We ran DFT (PBEsol) on AgHg₂GaTe₄ (I4̄2m) (remark: without LO-TO splitting) and found that its highest phonon wavenumber at q = 0 (without LO–TO splitting) is 192 cm⁻¹.

We ran MACE-MPA-0 (machine-learned potential) on Pb₄SnSe₂Te₃ (R3m) (remark: without LO-TO splitting) and found that its highest phonon wavenumber at q = 0 (without LO–TO splitting) is 151 cm⁻¹.

When IrSnTe₄ (C2/m) (+3% strain applied along the [001] axis) is calculated with r2SCAN meta-GGA (remark: without LO-TO splitting), the highest phonon wavenumber at q = 0 (without LO–TO splitting) is 164 cm⁻¹.

We ran HSE06 hybrid DFT on Li₂HgSnSeTe₃ (Cm) (+2.4% strain applied along the [010] axis) (remark: without LO-TO splitting) and found that its highest phonon wavenumber at q = 0 (without LO–TO splitting) is 341 cm⁻¹.